[DFT-PBE] Ba3MnP3 (space group Cmce): average volume per atom = 30.3 Å3/atom